First-principles data

With r2SCAN, we obtain for Ti7HfB4N4 [Cm, monoclinic] a d_avg (Ti site to first-shell neighbours) of 2.178 angstrom.
With PBEsol, we obtain for SnCo4Ti8Sb3 [Cm, monoclinic] a d_avg (Ti site to first-shell neighbours) of 2.456 angstrom.
Calculations on BiCoTi3 [P2_1/m, monoclinic] with r2SCAN yield a d_avg (Ti site to first-shell neighbours) of 2.766 angstrom.